{"formula": "Y36CrMo5O72", "sg": "P-1", "xc": "hybrid DFT (HSE06)", "calculated band gap including spin-orbit coupling [eV]": 2.05}
{"formula": "TlSr12Cu11Sc12Se36", "sg": "Imm2", "xc": "hybrid DFT (HSE06)", "calculated band gap including spin-orbit coupling [eV]": 0.93}
{"formula": "KAg3Cu4Al8Te16", "sg": "I-4", "xc": "HSEsol", "calculated band gap including spin-orbit coupling [eV]": 1.83, "theoretical density [g cm⁻³]": 5.12, "energy above the convex hull of competing phases [meV/atom]": 58}
{"formula": "RbK15Bi8Cl40", "sg": "P1", "xc": "HSEsol", "calculated band gap including spin-orbit coupling [eV]": 3.57, "theoretical density [g cm⁻³]": 3.60, "energy above the convex hull of competing phases [meV/atom]": 0}
{"formula": "Mg12Cd4Te15Se", "sg": "R3m", "xc": "HSEsol", "calculated band gap including spin-orbit coupling [eV]": 2.36, "theoretical density [g cm⁻³]": 4.31, "energy above the convex hull of competing phases [meV/atom]": 11}
{"formula": "InGa35Se36", "sg": "P3m1", "xc": "HSE06+D3", "calculated band gap including spin-orbit coupling [eV]": 1.73, "theoretical density [g cm⁻³]": 5.24, "energy above the convex hull of competing phases [meV/atom]": 2}
{"formula": "Ga16Ge8TeS7", "sg": "I-4", "xc": "r2SCANh", "calculated band gap including spin-orbit coupling [eV]": 1.41, "theoretical density [g cm⁻³]": 4.73, "energy above the convex hull of competing phases [meV/atom]": 19}
{"formula": "Sn8Si(SCN)7NSF8", "sg": "Cm", "xc": "HSE06+D3", "calculated band gap including spin-orbit coupling [eV]": 2.49, "theoretical density [g cm⁻³]": 3.37, "energy above the convex hull of competing phases [meV/atom]": 386}